At the HSE06 level, Sr3MnTi2O9 (P-3m1) (remark: without scattering by spins) shows an a-axis lattice thermal conductivity at 300 K (BTE, HSE06) of 7.37 W m⁻¹ K⁻¹, a lattice thermal conductivity along the b axis at 300 K from the Boltzmann transport equation with HSE06 of 7.37 W m⁻¹ K⁻¹, a lattice thermal cond. κ_latt ∥ c (T = 300 K, HSE06, Boltzmann eq.) of 7.39 W m⁻¹ K⁻¹, an average lattice thermal conductivity without isotope scattering at 300 K from the Boltzmann transport equation using HSE06 of 7.39 W m⁻¹ K⁻¹ and a largest principal value of the lattice thermal conductivity tensor at 300 K (HSE06, phonon BTE) of 7.39 W m⁻¹ K⁻¹.
According to HSE06, Y4In2O (I4/mmm) has a computed E_g of 0.00 eV.
At the vdW-DF3-opt2 level, Ba4N2Cl5 (Immm) shows a maximum local magnetic moment of 0.14 μB, a saturation magnetic polarisation J_s of 0.00 T and a FM stabilisation energy against the most favourable competing order of -26 meV per magnetic atom.
According to HSE06, on the structure from r²SCAN, hexagonal GdInO3 has a high-frequency dielectric constant ε_∞ of 3.91.
At the the Boltzmann equation for a metal (r²SCAN, scaled by Ziman's formula, with PBEsol's spin-orbit correction) level, Sc2TaC2 (P-3m1) (spin-orbit: if heavy) shows an electron-phonon resistivity at 77 K in the Ziman approximation of 1.67 μΩ·cm.
At the r²SCAN+rVV10 level, LiNbO3-type ZnGeO3 (R3c) shows a net magnetic moment μ of 0.00 μ_B/atom.
According to r²SCAN+U, the double perovskite Sr2FeSbO6 (110) surface (P2_1/c) has a surface energy γ of 1.32 J/m2.
At the r2SCAN level, AcCu2Al5 (Immm) shows a principal plasma energy ratio ħω_p,mid/ħω_p,max of 0.86, a planar-surface α_s of 37 %, a daylight transmittance at a film thickness of 200 nm of 0.00 %, a plasmonic FOM (−Re ε/Im ε) at 555 nm of 0.08, a R(555 nm) of 64 % and a reflectance difference between polarizations at 555 nm of 4 points.